{"formula": "orthorhombic hafnium(IV) oxide", "sg": "Pca2₁", "case": "Hf-site W (W_Hf), charge -2, spin 1, about C1 symmetry, nucleus: Hf with 7 O at 2.06 to 2.21 Å, 3.45 Å from the atom with the most spin", "xc": "hybrid DFT (HSE06)", "remark": "this charge is never the stable one; the electron may be partly the host's own", "net spin on the atom (in its Voronoi cell) [electrons]": 0.003, "net d spin on the atom (in its PAW sphere) [electrons]": 0.002}
{"formula": "wurtzite aluminium nitride", "case": "Al-site Hg (Hg_Al), charge +1, spin 1, about Cs symmetry, nucleus: Al with 4 N at 1.87 to 1.89 Å, 1.89 Å from the atom with the most spin, mean of 2 alike", "xc": "hybrid DFT (HSE06)", "net spin on the atom (in its Voronoi cell) [electrons]": -0.002, "net s spin on the atom (in its PAW sphere) [electrons]": -0.003, "net p spin on the atom (in its PAW sphere) [electrons]": -0.004, "net d spin on the atom (in its PAW sphere) [electrons]": 0.004}